DFT results

DFT (LDA) gives a neutral Ge-site vacancy (site 2 of 3) in monoclinic C3Ge3Si4Sn2 [Pm] (supercell of 24 atoms) a density of states within about 0.4 eV of the Fermi level of 0.209 states/eV per atom.

rVV10 predicts that a neutral Se-site vacancy (site 1 of 4) in monoclinic MoS2Se2V [Pm] (supercell of 24 atoms) has a density of states within about 0.4 eV of the Fermi level of 0.276 states/eV per atom, a net spin moment of the cell of 0.032 μB and a largest spin moment on one atom of 0.373 μB.

hybrid DFT (HSE06) predicts that tetragonal Mg5Si3 [I4/mcm] has a density of states within about 0.4 eV of the Fermi level of 0.244 states/eV per atom.

DFT-PBEsol predicts that PuRu2 [Fd-3m] has a density of states within about 0.4 eV of the Fermi level of 2.236 states/eV per atom, a spin polarisation near the Fermi level of 60.01 % and a largest spin moment on one atom of 4.572 μB.

DFT (r2SCAN) predicts that a H substitutional on N in δ′-NNb (1/18 substitution) has a density of states within about 0.4 eV of the Fermi level of 0.269 states/eV per atom.

DFT (r2SCAN) predicts that a C substitutional on P in hexagonal P3V5 [P63/mcm] (1/12 substitution) has a density of states within about 0.4 eV of the Fermi level of 0.794 states/eV per atom.

optPBE-vdW gives a Hf substitutional on Ti in trigonal GeSi2Ti3Zr3 [P31m] (1/9 substitution) a density of states within about 0.4 eV of the Fermi level of 0.805 states/eV per atom.

DFT (LDA) predicts that neutral interstitial Si in trigonal Co2Hf3NiSi3 [P3m1] (supercell of 36 atoms) has a density of states within about 0.4 eV of the Fermi level of 0.550 states/eV per atom.

DFT (r2SCAN) predicts that tetragonal LaSi4Sr [I-4m2] has a density of states within about 0.4 eV of the Fermi level of 0.293 states/eV per atom.

DFT (r2SCAN) gives TiAuIn [Cmcm] (remark: doubtful: the average over energy may be far from the value at the Fermi level itself, and can even change the other way) a density of states within about 0.4 eV of the Fermi level of 0.834 states/eV per atom.

HSE06+D3(BJ) gives As substituting for S (site 6 of 7) in TiMo3S7Se [Pm] (1 in 28) a density of states within about 0.4 eV of the Fermi level of 0.171 states/eV per atom.

DFT-PBEsol gives a Na substitutional on Ni (14-fold site) in rhombohedral Ni4Ti3 [R-3] (1/16 substitution) a density of states within about 0.4 eV of the Fermi level of 0.980 states/eV per atom.